Compound; System; Functional; Remark; Result
low-cristobalite SiO2(101) with 4.9 single silanol groups per square nanometre; "reaction O-AlCl2* + H2O → O-AlCl(OH)* + HCl (co-reactant's ligand exchange; following O-H* + AlCl3 → O-AlCl2* + HCl; the grafted Al is bonded to one O and one OH of the surface), 1.63 nm² supercell"; transition-state theory on r2SCAN+rVV10; "this method missed its lab check on barriers; a higher saddle may lie on the way; the products lie above the transition state"; log₁₀ of the first-order rate constant for reaction from the adsorbed state, in s⁻¹, at 400 °C 4.2
(2×1) phase of Cl-covered Si(001); "reaction Ge2H6(g) + Cl* → GeH3* + GeH3Cl(g) (exchange with a surface group; the two bonds swap partners) at a surface Si atom, 2.36 nm² supercell"; transition-state theory on HSE06-D3(BJ)//r2SCAN+rVV10; not checked against measurements; log₁₀ of the first-order rate constant for reaction from the adsorbed state, in s⁻¹, at 800 °C 0.3
otherwise H-terminated 1 ML Ge on Si(001)-(2×1); "reaction GeH2* → Ge* + H2(g) (elimination from an adsorbed fragment; the group's H leaves with one of its own H atoms) bridging neighbouring atoms of two dimers in one row (Ge and Ge), 2.36 nm² supercell"; transition-state theory on ωB97M-V//r2SCAN+rVV10; "not checked against measurements; a lower path may exist"; "log10(k/s⁻¹) at 400 °C 0.8; log10(k/s⁻¹) at 600 °C 3.8; log10(k/s⁻¹) at 800 °C 5.7; log10(k/s⁻¹) at 1000 °C 7.0"